Simulation summary

Formula, Space group, Case, Method, Remark, Energy relative to the C2/c order [meV/atom]
Pb3 S2 Te1, C2/m, C2/m-ordered, LAK, doubtful: it includes the strain energy of another functional's geometry, -5.855
Pb3SSe2, C2/m, C2/m order, HSE06, -, -1.178